{"formula": "CsAgCl3", "sg": "I4/mmm", "xc": "r2SCANh", "calculated E_gap [eV]": 0.1}
{"formula": "KAl(SO₄)₂ (aluminum potassium sulfate)", "sg": "P3̄m1, #164", "xc": "r2SCAN meta-GGA", "calculated E_gap [eV]": 6.6}
{"formula": "Li2PtO4H4(OH)2", "sg": "C2", "xc": "HSE06 hybrid DFT", "calculated E_gap [eV]": 4.1}
{"formula": "I₆PtTe₂", "sg": "P1̄, #2", "xc": "HSE06 hybrid DFT", "calculated E_gap [eV]": 1.3}
{"formula": "cubic antiperovskite BrORb₃", "xc": "GW (G0W0@r2SCAN)", "calculated E_gap [eV]": 2.3}
{"formula": "Cu₃FeS₅Sn", "sg": "Cm, #8", "xc": "HSE06 hybrid DFT", "calculated E_gap [eV]": 0.7}
{"formula": "I₅KLa₂", "sg": "I4/mcm, #140", "xc": "HSE06 hybrid DFT", "calculated E_gap [eV]": 0.8}
{"formula": "Rb3K5O4", "sg": "P-43m", "xc": "HSE06 hybrid DFT", "calculated E_gap [eV]": 2.9}